Relaxed structures from a DFT study of an O vacancy near the interface of SiO2 on the polar faces of 4H-SiC

They can include metastable forms and reference structures, such as a clean host or a free molecule. Learned potentials proposed many of the starting structures, and made any amorphous part.

A reaction's end (C91H9O62Si120, charge +1), relaxed in r2SCAN:
282
Lattice="11.0972 0 0 -0.4268 11.089 0 -0.8096 0.6209 25.9901" pbc="T T T"
C 4.045 4.631 0.495
C 3.16 7.624 0.614
C 10.837 0.113 0.748
C 7.947 1.035 0.729
C 4.915 1.634 0.651
C 0.961 5.297 0.716
C 6.146 6.859 0.686
C 8.268 9.021 0.693
C 2.305 10.558 0.747
C 1.875 2.38 0.752
C 10.004 3.047 0.769
C 7.022 3.887 0.763
C 9.174 6.063 0.804
C 0.174 8.287 0.79
C 5.291 9.815 0.779
Si 3.611 2.898 1.236
Si 2.742 5.852 1.163
Si 6.586 2.174 1.342
Si 5.727 5.126 1.283
Si 7.844 7.315 1.345
Si 4.867 8.082 1.326
Si 1.886 8.816 1.335
Si 7.022 10.317 1.267
Si 1.448 0.661 1.371
Si 0.595 3.577 1.376
Si 8.727 4.315 1.38
Si -0.235 6.583 1.425
Si 9.975 9.497 1.369
Si 4.021 11.04 1.36
Si 9.62 1.363 1.488
C 2.745 5.844 3.116
C 6.589 2.152 3.227
C 3.613 2.9 3.159
C 5.723 5.111 3.184
C 7.87 7.319 3.225
C 4.873 8.072 3.208
C 1.9 8.806 3.222
C 9.996 9.523 3.249
C 7.029 10.311 3.184
C 4.028 11.037 3.236
C 1.462 0.669 3.251
C 9.597 1.389 3.322
C 0.613 3.61 3.253
C 8.731 4.356 3.252
C -0.226 6.573 3.278
Si 5.305 3.388 3.836
Si 2.335 4.128 3.816
Si 7.434 5.594 3.846
Si 4.444 6.342 3.816
Si 1.493 7.074 3.844
Si 6.587 8.571 3.83
Si 6.166 0.43 3.855
Si 3.179 1.18 3.852
Si 0.206 1.897 3.914
Si 8.294 2.634 3.884
Si 10.441 4.845 3.884
Si 9.578 7.805 3.88
Si 3.602 9.307 3.859
Si 0.615 10.027 3.873
Si 8.722 10.752 3.892
C 6.17 0.422 5.748
C 5.314 3.385 5.738
C 2.344 4.13 5.728
C 7.443 5.6 5.739
C 4.455 6.348 5.722
C 1.495 7.079 5.741
C 6.591 8.57 5.73
C 3.184 1.177 5.755
C 0.202 1.901 5.789
C 8.298 2.636 5.765
C 10.444 4.854 5.763
C 9.586 7.812 5.763
C 3.608 9.308 5.755
C 0.623 10.034 5.769
C 8.725 10.759 5.773
Si 1.484 0.673 6.401
Si 9.581 1.4 6.382
Si 6.587 2.143 6.373
Si 3.614 2.898 6.382
Si 0.641 3.634 6.376
Si 8.73 4.366 6.367
Si 5.731 5.116 6.355
Si 2.764 5.85 6.377
Si -0.214 6.584 6.366
Si 7.866 7.332 6.357
Si 4.886 8.072 6.367
Si 1.91 8.804 6.386
Si 10.012 9.537 6.394
Si 7.016 10.282 6.391
Si 4.038 11.031 6.387
C 8.738 4.368 8.246
C 5.733 5.122 8.241
C -0.205 6.592 8.244
C 7.869 7.342 8.235
C 1.488 0.679 8.294
C 9.584 1.401 8.257
C 6.587 2.137 8.259
C 3.62 2.895 8.284
C 0.651 3.637 8.257
C 2.766 5.852 8.278
C 4.893 8.075 8.265
C 1.915 8.809 8.281
C 10.018 9.545 8.281
C 7.02 10.289 8.285
C 4.042 11.031 8.287
Si 10.046 3.117 8.848
Si 7 3.871 8.834
Si 9.17 6.125 8.824
Si 7.882 0.928 8.912
Si 4.889 1.662 8.938
Si 1.917 2.411 8.925
Si 4.041 4.619 8.915
Si 1.06 5.356 8.907
Si 6.171 6.842 8.886
Si 3.196 7.577 8.915
Si 0.207 8.312 8.9
Si 8.304 9.057 8.901
Si 5.316 9.796 8.923
Si 2.342 10.535 8.922
Si -0.655 11.276 8.908
C 10.061 3.108 10.713
C 6.997 3.867 10.688
C 9.174 6.135 10.676
C 7.889 0.936 10.825
C 1.92 2.422 10.837
C 4.05 4.623 10.827
C 1.062 5.354 10.82
C 6.177 6.845 10.787
C 3.204 7.581 10.824
C 0.208 8.31 10.795
C 8.308 9.06 10.8
C 5.321 9.8 10.836
C 2.346 10.541 10.822
C -0.653 11.288 10.804
C 4.892 1.665 10.875
Si 8.745 4.371 11.103
Si 1.486 0.691 11.422
Si 9.599 1.438 11.449
Si 6.619 2.183 11.443
Si 5.782 5.109 11.39
Si -0.243 6.575 11.397
Si 7.894 7.314 11.388
Si 1.912 8.813 11.425
Si 10.028 9.556 11.398
Si 7.035 10.294 11.443
Si 3.614 2.916 11.504
Si 0.614 3.634 11.457
Si 2.774 5.857 11.453
Si 4.913 8.074 11.465
Si 4.043 11.017 11.502
C 8.756 4.361 12.83
C 1.493 0.695 13.287
C 5.829 5.102 13.278
C -0.266 6.548 13.303
C 7.916 7.288 13.289
C 1.899 8.813 13.305
C 10.036 9.572 13.272
C 7.042 10.296 13.338
C 9.595 1.465 13.434
C 6.639 2.206 13.372
C 0.577 3.638 13.42
C 2.794 5.873 13.362
C 4.934 8.07 13.414
C 3.601 2.94 13.478
C 4.057 11.008 13.463
Si 7.651 5.458 13.803
Si 9.615 7.827 13.844
Si 8.373 2.897 13.872
Si 10.214 4.811 13.856
Si 4.561 6.314 13.923
Si 1.438 7.088 13.904
Si 0.637 10.058 13.894
Si 8.752 10.789 13.934
Si 6.227 0.469 13.981
Si 3.177 1.172 13.989
Si 0.229 1.889 14.007
Si 5.369 3.434 13.965
Si 2.259 4.211 14.042
Si 6.677 8.542 13.966
Si 3.577 9.23 14.045
C 8.736 4.425 15.154
H 1.283 7.157 15.354
O 9.559 7.948 15.479
O 0.689 10.22 15.547
O 6.33 0.597 15.618
O 2.947 1.07 15.627
O 5.563 3.646 15.608
O 4.77 6.173 15.564
O 7.002 8.582 15.607
O 8.763 10.529 15.577
O 0.383 1.657 15.683
O 2.001 4.495 15.664
O 3.351 8.945 15.667
Si 8.51 9.01 16.122
Si 1.514 0.567 16.221
H 8.723 4.477 16.24
Si 5.182 4.928 16.52
Si 2.406 5.128 17.1
O 2.458 6.746 17.141
Si 3.096 8.244 17.115
Si 6.355 0.823 17.197
H 10.148 1.459 17.221
O 3.885 4.543 17.416
O 4.973 1.567 17.666
O 6.238 5.32 17.679
O 8.778 8.93 17.693
O 1.6 0.439 17.832
O 4.56 8.183 17.796
O 6.08 10.436 17.894
O 9.614 1.286 18.012
O 2.118 9.129 18.064
Si 8.203 2.014 18.239
O 1.515 4.538 18.32
O 8.424 3.615 18.451
O 8.886 6.364 18.561
Si 5.609 9.056 18.634
Si 8.416 7.895 18.874
Si 1.495 10.348 18.92
O 6.811 8.056 19.038
Si 4.578 2.243 19.087
O 3.022 2.546 19.29
Si 5.836 5.082 19.268
O 5.486 3.505 19.446
Si 8.606 4.977 19.37
Si 1.897 3.657 19.634
O 0.11 10.012 19.672
H 4.779 5.955 19.761
O 7.804 1.376 19.853
H 6.81 1.286 20.014
O 4.904 9.528 20.005
O 5.156 1.122 20.149
O 0.557 2.892 20.133
O 7.202 5.242 20.13
O 2.568 10.756 20.098
O 9.162 8.412 20.202
O 9.776 4.714 20.439
Si 4.102 10.765 20.629
Si -0.993 9.591 20.767
O 2.415 4.602 20.867
Si -0.519 3.52 21.178
O 9.135 10.856 21.159
Si 8.636 1.055 21.339
O 9.514 2.367 21.579
O 1.025 6.665 21.731
O -0.251 9.006 22.075
Si 1.609 5.207 22.152
O 4.483 10.739 22.193
O 7.326 0.897 22.26
O 0.341 4.178 22.397
Si 0.188 7.61 22.755
Si 5.576 11.506 23.125
O 9.956 6.771 23.187
O 2.469 5.444 23.499
O 5.204 1.567 23.869
O 1.152 7.897 24.024
O 8.818 4.45 24.082
O 4.104 3.696 24.217
O 9.733 2.023 24.27
O 5.029 5.996 24.282
O 3.933 8.208 24.253
O 6.673 8.224 24.266
O 2.358 10.116 24.313
O 8.673 10.389 24.304
O 6.115 10.601 24.315
O -0.023 11.239 24.318
O 2.602 1.585 24.359
Si 9.575 5.865 24.468
Si 3.643 5.166 24.6
Si 4.045 2.212 24.772
Si 5.304 7.509 24.81
Si 2.434 8.564 24.759
Si 7.306 9.646 24.838
Si 1.477 11.319 24.898
Si 9.611 11.628 24.88
Si 8.786 3.115 25.037
O 7.441 2.122 25.316
O -0.104 5.659 25.273
O 8.538 6.759 25.343
H 0.988 3.015 25.646
H 6.243 4.494 25.658
H -0.654 8.862 25.685
H 4.442 10.445 25.678

A reaction's end (C91H9O62Si120, charge +1), relaxed in r2SCAN:
282
Lattice="11.0972 0 0 -0.4268 11.089 0 -0.8096 0.6209 25.9901" pbc="T T T"
C 4.048 4.632 0.492
C 4.923 1.635 0.648
C 3.163 7.626 0.613
C 7.953 1.039 0.73
C 0.964 5.301 0.718
C 6.149 6.861 0.686
C 8.267 9.028 0.688
C 2.31 10.562 0.748
C 10.842 0.115 0.751
C 1.878 2.383 0.753
C 10.006 3.052 0.775
C 7.026 3.89 0.765
C 9.177 6.069 0.806
C 0.177 8.291 0.792
C 5.296 9.818 0.776
Si 3.616 2.899 1.231
Si 2.746 5.854 1.161
Si 6.59 2.176 1.341
Si 5.73 5.129 1.281
Si 7.846 7.321 1.341
Si 4.871 8.086 1.322
Si 1.889 8.82 1.333
Si 7.027 10.321 1.265
Si 1.452 0.663 1.371
Si 0.598 3.58 1.376
Si 8.731 4.319 1.381
Si -0.231 6.587 1.426
Si 9.976 9.501 1.365
Si 4.026 11.043 1.358
Si 9.626 1.366 1.488
C 2.749 5.847 3.118
C 6.593 2.155 3.23
C 3.618 2.902 3.159
C 5.726 5.114 3.185
C 7.873 7.323 3.225
C 4.876 8.075 3.208
C 1.904 8.809 3.224
C 9.998 9.525 3.25
C 7.033 10.315 3.186
C 4.032 11.039 3.237
C 1.466 0.672 3.253
C 9.601 1.392 3.324
C 0.617 3.612 3.256
C 8.734 4.36 3.255
C -0.222 6.576 3.281
Si 5.309 3.391 3.836
Si 2.34 4.13 3.814
Si 7.437 5.598 3.845
Si 4.448 6.345 3.815
Si 1.497 7.077 3.843
Si 6.59 8.575 3.829
Si 6.17 0.433 3.855
Si 3.183 1.182 3.851
Si 0.21 1.899 3.914
Si 8.298 2.637 3.884
Si 10.444 4.848 3.884
Si 9.581 7.809 3.879
Si 3.606 9.31 3.858
Si 0.618 10.03 3.872
Si 8.726 10.755 3.892
C 5.318 3.388 5.741
C 2.348 4.133 5.731
C 7.446 5.603 5.741
C 4.459 6.351 5.724
C 1.498 7.082 5.744
C 6.594 8.572 5.732
C 6.174 0.424 5.752
C 3.188 1.18 5.758
C 0.206 1.903 5.792
C 8.302 2.638 5.768
C 10.447 4.857 5.766
C 9.589 7.815 5.766
C 3.612 9.311 5.757
C 0.626 10.037 5.771
C 8.728 10.761 5.776
Si 1.487 0.675 6.401
Si 9.585 1.402 6.383
Si 6.591 2.145 6.374
Si 3.618 2.9 6.382
Si 0.645 3.636 6.376
Si 8.733 4.369 6.368
Si 5.735 5.119 6.356
Si 2.768 5.852 6.376
Si -0.211 6.587 6.366
Si 7.87 7.335 6.358
Si 4.89 8.075 6.367
Si 1.913 8.807 6.386
Si 10.016 9.54 6.395
Si 7.02 10.285 6.392
Si 4.042 11.034 6.387
C 8.741 4.37 8.25
C 5.736 5.124 8.245
C -0.202 6.595 8.246
C 7.872 7.345 8.239
C 1.491 0.681 8.298
C 9.588 1.401 8.262
C 6.591 2.139 8.264
C 3.624 2.897 8.288
C 0.654 3.639 8.26
C 2.77 5.854 8.28
C 4.897 8.078 8.269
C 1.918 8.812 8.284
C 10.022 9.548 8.286
C 7.024 10.291 8.291
C 4.045 11.033 8.291
Si 10.049 3.119 8.849
Si 7.003 3.872 8.837
Si 9.173 6.128 8.826
Si 7.886 0.93 8.915
Si 4.894 1.664 8.94
Si 1.921 2.413 8.925
Si 4.045 4.621 8.916
Si 1.063 5.359 8.905
Si 6.175 6.845 8.888
Si 3.199 7.579 8.915
Si 0.21 8.314 8.902
Si 8.308 9.059 8.905
Si 5.319 9.798 8.925
Si 2.346 10.537 8.924
Si -0.65 11.279 8.913
C 10.063 3.109 10.716
C 6.999 3.867 10.693
C 9.177 6.136 10.679
C 7.893 0.938 10.834
C 1.924 2.424 10.84
C 4.053 4.625 10.832
C 1.064 5.357 10.819
C 6.18 6.847 10.791
C 3.207 7.583 10.826
C 0.211 8.312 10.798
C 8.312 9.062 10.807
C 5.325 9.802 10.843
C 2.351 10.543 10.827
C -0.645 11.29 10.816
C 4.896 1.666 10.882
Si 8.747 4.372 11.105
Si 1.496 0.694 11.427
Si 6.623 2.184 11.449
Si 5.786 5.11 11.394
Si -0.242 6.576 11.397
Si 7.897 7.315 11.391
Si 1.915 8.814 11.426
Si 10.033 9.557 11.405
Si 7.038 10.296 11.449
Si 9.603 1.439 11.456
Si 3.617 2.918 11.503
Si 0.616 3.637 11.452
Si 2.775 5.859 11.451
Si 4.915 8.075 11.467
Si 4.047 11.019 11.505
C 8.756 4.36 12.833
C 1.51 0.699 13.305
C 5.831 5.103 13.286
C -0.265 6.549 13.304
C 7.919 7.289 13.293
C 1.902 8.816 13.308
C 10.043 9.573 13.282
C 7.044 10.295 13.348
C 9.603 1.463 13.448
C 6.642 2.205 13.386
C 0.577 3.641 13.407
C 2.793 5.876 13.36
C 4.934 8.07 13.417
C 3.602 2.943 13.488
C 4.06 11.009 13.477
Si 7.656 5.46 13.809
Si 8.38 2.9 13.883
Si 10.215 4.812 13.856
Si 4.557 6.315 13.921
Si 1.437 7.09 13.902
Si 9.617 7.826 13.854
Si 0.643 10.06 13.898
Si 8.756 10.782 13.947
Si 6.232 0.467 13.992
Si 3.193 1.179 13.995
Si 0.24 1.897 13.998
Si 5.372 3.438 13.969
Si 2.251 4.217 14.036
Si 6.677 8.537 13.971
Si 3.578 9.226 14.052
C 8.742 4.426 15.16
H 1.278 7.165 15.35
O 9.558 7.938 15.49
O 6.287 0.597 15.64
O 5.53 3.635 15.621
O 4.748 6.171 15.562
O 6.993 8.566 15.611
O 0.711 10.239 15.552
O 8.754 10.504 15.583
O 2.995 1.095 15.689
O 0.434 1.691 15.674
O 1.963 4.495 15.651
O 3.343 8.952 15.675
Si 8.5 8.988 16.139
Si 1.508 0.573 16.25
H 8.73 4.472 16.246
Si 5.147 4.932 16.524
H 4.152 1.452 16.846
H 10.093 1.734 16.914
Si 2.361 5.128 17.09
O 2.425 6.741 17.124
Si 3.071 8.234 17.117
Si 6.45 0.781 17.224
O 3.837 4.526 17.393
O 4.842 1.519 17.587
O 9.608 1.394 17.678
O 6.191 5.329 17.684
O 8.737 8.904 17.712
O 4.532 8.141 17.797
O 1.629 0.43 17.85
O 6.009 10.396 17.898
O 2.087 9.114 18.058
Si 8.259 2.003 18.301
O 1.453 4.556 18.303
O 8.404 3.632 18.433
O 8.842 6.354 18.604
Si 5.557 9.019 18.662
Si 8.376 7.885 18.913
Si 1.438 10.304 18.942
Si 4.483 2.228 19.127
O 6.768 8.038 19.067
O 2.932 2.557 19.221
Si 5.797 5.047 19.267
O 5.445 3.457 19.361
Si 8.566 4.954 19.396
Si 1.813 3.668 19.62
O 0.018 9.987 19.619
O 8.046 1.321 19.748
H 4.717 5.885 19.775
O 4.81 9.477 20.007
O 4.992 1.056 20.07
O 0.485 2.903 20.125
O 7.144 5.199 20.143
O 9.105 8.411 20.241
O 2.465 10.661 20.166
O 9.716 4.703 20.487
Si 4.024 10.722 20.639
Si 10.062 9.594 20.788
O 2.384 4.578 20.852
Si 8.606 1.059 21.244
Si -0.576 3.5 21.218
O 9.143 10.846 21.245
O 9.497 2.349 21.66
O 1.027 6.646 21.727
O -0.222 8.992 22.047
O 7.3 0.896 22.194
Si 1.595 5.185 22.153
O 4.452 10.74 22.186
O 0.328 4.165 22.407
Si 0.199 7.604 22.744
Si 5.585 11.512 23.077
O 9.964 6.776 23.189
O 2.474 5.419 23.489
O 5.211 1.561 23.853
O 1.166 7.888 24.014
O 8.817 4.46 24.09
O 4.127 3.696 24.224
O 9.757 2.041 24.298
O 5.029 6.001 24.28
O 3.939 8.214 24.254
O 6.679 8.225 24.27
O 2.359 10.118 24.314
O 8.68 10.394 24.315
O 6.12 10.606 24.279
O -0.017 11.242 24.321
O 2.61 1.589 24.361
Si 9.581 5.872 24.469
Si 3.648 5.162 24.595
Si 4.062 2.206 24.763
Si 5.308 7.513 24.808
Si 2.438 8.566 24.754
Si 7.304 9.66 24.825
Si 1.482 11.324 24.897
Si 9.617 11.635 24.878
Si 8.79 3.123 25.04
O 7.445 2.129 25.319
O -0.099 5.662 25.276
O 8.549 6.769 25.347
H 0.989 3.016 25.648
H 6.247 4.497 25.66
H -0.652 8.865 25.686
H 4.453 10.45 25.674

A reaction's end (C91H9O62Si120, charge +1), relaxed in r2SCAN:
282
Lattice="11.0972 0 0 -0.4268 11.089 0 -0.8096 0.6209 25.9901" pbc="T T T"
C 4.049 4.632 0.493
C 3.163 7.624 0.616
C 7.952 1.037 0.732
C 4.921 1.633 0.65
C 0.965 5.298 0.72
C 6.149 6.86 0.689
C 8.268 9.025 0.692
C 2.31 10.559 0.75
C 10.842 0.111 0.755
C 1.878 2.38 0.754
C 10.005 3.049 0.778
C 7.025 3.888 0.767
C 9.178 6.066 0.805
C 0.177 8.288 0.794
C 5.295 9.816 0.778
Si 3.616 2.898 1.23
Si 2.746 5.852 1.16
Si 6.589 2.174 1.341
Si 5.729 5.127 1.281
Si 7.846 7.319 1.34
Si 4.87 8.084 1.322
Si 1.889 8.818 1.333
Si 7.026 10.319 1.263
Si 1.452 0.66 1.371
Si 0.598 3.577 1.376
Si 8.73 4.316 1.38
Si -0.231 6.584 1.425
Si 9.976 9.498 1.367
Si 4.025 11.041 1.357
Si 9.625 1.364 1.489
C 2.747 5.845 3.119
C 6.591 2.153 3.231
C 3.615 2.9 3.16
C 5.724 5.112 3.186
C 7.872 7.32 3.226
C 4.874 8.073 3.21
C 1.902 8.807 3.225
C 7.03 10.312 3.186
C 4.03 11.037 3.238
C 1.464 0.669 3.254
C 9.598 1.389 3.326
C 0.615 3.61 3.257
C 8.732 4.358 3.256
C -0.224 6.573 3.281
C 9.996 9.522 3.252
Si 3.181 1.18 3.85
Si 5.306 3.389 3.834
Si 2.337 4.128 3.814
Si 7.434 5.596 3.844
Si 4.445 6.343 3.814
Si 1.494 7.074 3.843
Si 6.588 8.572 3.827
Si 6.168 0.431 3.853
Si 0.208 1.897 3.914
Si 8.295 2.635 3.882
Si 10.442 4.846 3.883
Si 9.579 7.806 3.879
Si 3.603 9.308 3.857
Si 0.616 10.028 3.872
Si 8.723 10.752 3.89
C 5.313 3.386 5.741
C 2.343 4.131 5.731
C 7.442 5.6 5.741
C 4.454 6.348 5.725
C 1.494 7.08 5.745
C 6.59 8.57 5.732
C 6.17 0.422 5.752
C 3.184 1.178 5.758
C 0.202 1.901 5.793
C 8.297 2.636 5.768
C 10.443 4.854 5.766
C 9.585 7.812 5.766
C 3.608 9.309 5.757
C 0.622 10.034 5.772
C 8.724 10.759 5.776
Si 1.483 0.673 6.4
Si 9.58 1.4 6.38
Si 6.586 2.144 6.372
Si 3.614 2.899 6.381
Si 0.641 3.634 6.375
Si 8.728 4.367 6.366
Si 5.73 5.117 6.354
Si 2.764 5.85 6.376
Si -0.215 6.585 6.365
Si 7.865 7.332 6.356
Si 4.885 8.073 6.365
Si 1.909 8.805 6.386
Si 10.011 9.537 6.393
Si 7.015 10.283 6.389
Si 4.037 11.032 6.385
C 8.735 4.368 8.25
C 5.73 5.122 8.245
C -0.208 6.593 8.247
C 7.866 7.342 8.238
C 1.486 0.679 8.299
C 9.582 1.4 8.259
C 6.584 2.138 8.263
C 3.618 2.895 8.288
C 0.648 3.637 8.26
C 2.763 5.852 8.28
C 4.889 8.075 8.268
C 1.912 8.81 8.286
C 10.016 9.545 8.284
C 7.017 10.289 8.29
C 4.039 11.032 8.291
Si 10.043 3.117 8.847
Si 6.997 3.871 8.835
Si 9.167 6.125 8.823
Si 7.879 0.929 8.909
Si 4.886 1.662 8.938
Si 1.915 2.412 8.924
Si 4.037 4.619 8.916
Si 1.057 5.357 8.906
Si 6.168 6.842 8.885
Si 3.192 7.576 8.915
Si 0.204 8.312 8.901
Si 8.302 9.056 8.898
Si 5.311 9.795 8.92
Si 2.341 10.535 8.924
Si -0.657 11.276 8.907
C 10.056 3.108 10.714
C 6.991 3.866 10.693
C 9.17 6.133 10.678
C 7.884 0.936 10.83
C 1.915 2.423 10.838
C 4.043 4.623 10.832
C 1.057 5.356 10.821
C 6.171 6.844 10.789
C 3.197 7.581 10.827
C 0.204 8.311 10.8
C 8.305 9.058 10.801
C 5.314 9.798 10.839
C 2.345 10.542 10.832
C -0.656 11.287 10.808
C 4.887 1.666 10.884
Si 8.74 4.37 11.103
Si 1.484 0.693 11.423
Si 9.596 1.439 11.446
Si 6.613 2.185 11.443
Si 5.775 5.109 11.393
Si -0.248 6.574 11.397
Si 7.889 7.31 11.385
Si 1.907 8.814 11.431
Si 10.024 9.556 11.396
Si 7.028 10.29 11.427
Si 3.605 2.918 11.509
Si 0.609 3.635 11.454
Si 2.767 5.857 11.456
Si 4.903 8.07 11.464
Si 4.043 11.02 11.503
C 8.748 4.358 12.831
C 1.492 0.695 13.287
C 5.822 5.099 13.28
C -0.274 6.549 13.306
C 7.91 7.284 13.288
C 1.892 8.818 13.312
C 10.032 9.568 13.279
C 7.035 10.286 13.327
C 9.592 1.46 13.441
C 6.631 2.206 13.394
C 0.568 3.639 13.409
C 2.785 5.875 13.365
C 4.92 8.066 13.414
C 3.589 2.941 13.488
C 4.059 11.011 13.505
Si 7.643 5.452 13.808
Si 9.607 7.823 13.846
Si 6.232 0.466 13.934
Si 8.375 2.901 13.884
Si 10.208 4.81 13.858
Si 4.551 6.309 13.931
Si 1.43 7.09 13.91
Si 0.633 10.064 13.904
Si 8.754 10.776 13.903
Si 3.164 1.178 14.009
Si 0.234 1.894 14.002
Si 5.353 3.442 13.977
Si 2.242 4.216 14.048
Si 6.659 8.519 13.956
Si 3.567 9.221 14.065
C 8.733 4.423 15.16
H 1.266 7.166 15.357
O 9.546 7.96 15.482
O 2.938 1.051 15.641
O 5.549 3.642 15.615
O 4.768 6.167 15.565
O 6.963 8.549 15.602
O 0.643 10.239 15.552
O 8.618 10.515 15.569
O 6.648 0.526 15.696
O 0.409 1.692 15.669
O 1.955 4.509 15.657
O 3.33 8.949 15.677
H 7.134 11.156 15.728
Si 8.463 8.96 16.145
Si 1.496 0.572 16.25
H 8.719 4.463 16.246
Si 5.158 4.923 16.538
H 10.165 1.822 16.963
Si 2.366 5.136 17.101
O 2.435 6.753 17.126
Si 3.07 8.249 17.136
Si 6.419 0.884 17.42
O 3.841 4.54 17.394
O 9.621 1.413 17.651
O 4.982 1.594 17.658
O 6.206 5.308 17.699
O 8.714 8.913 17.71
O 1.585 0.427 17.85
O 4.539 8.185 17.796
O 6.048 10.425 17.925
O 2.08 9.126 18.069
Si 8.308 2.035 18.336
O 1.458 4.571 18.313
O 8.461 3.662 18.467
O 8.855 6.39 18.63
Si 5.553 9.056 18.685
Si 8.364 7.911 18.938
Si 1.433 10.325 18.95
Si 4.515 2.243 19.103
O 6.759 8.062 19.085
O 2.944 2.56 19.196
Si 5.799 5.076 19.296
Si 8.587 4.988 19.429
O 5.394 3.521 19.47
Si 1.84 3.661 19.616
O 0.014 9.995 19.632
O 8.104 1.337 19.779
H 4.756 5.983 19.76
O 4.795 9.521 20.014
O 0.493 2.922 20.13
O 4.955 1.115 20.161
O 7.161 5.233 20.158
O 2.451 10.677 20.18
O 9.084 8.461 20.258
O 9.736 4.741 20.522
Si 4.008 10.764 20.664
Si 10.07 9.617 20.812
O 2.403 4.582 20.85
Si -0.554 3.524 21.232
Si 8.633 1.082 21.285
O 9.179 10.876 21.3
O 9.512 2.383 21.691
O 1.042 6.653 21.726
Si 1.62 5.193 22.147
O -0.216 8.989 22.059
O 7.314 0.905 22.215
O 4.458 10.726 22.211
O 0.356 4.176 22.422
Si 0.207 7.599 22.746
Si 5.59 11.514 23.083
O 9.971 6.77 23.188
O 2.494 5.439 23.485
O 5.218 1.562 23.865
O 1.165 7.881 24.024
O 8.819 4.457 24.093
O 4.122 3.695 24.227
O 9.759 2.036 24.305
O 5.044 5.995 24.289
O 3.939 8.204 24.258
O 6.681 8.225 24.273
O 2.361 10.112 24.319
O 8.686 10.387 24.322
O 6.126 10.611 24.292
O -0.015 11.237 24.325
O 2.612 1.584 24.363
Si 9.585 5.868 24.468
Si 3.656 5.164 24.593
Si 4.062 2.204 24.763
Si 5.312 7.51 24.81
Si 2.439 8.56 24.756
Si 7.306 9.658 24.828
Si 1.485 11.319 24.897
Si 9.62 11.63 24.881
Si 8.79 3.12 25.041
O 7.445 2.128 25.322
O -0.097 5.655 25.279
O 8.553 6.767 25.347
H 0.988 3.013 25.649
H 6.246 4.494 25.662
H -0.652 8.863 25.688
H 4.452 10.449 25.675
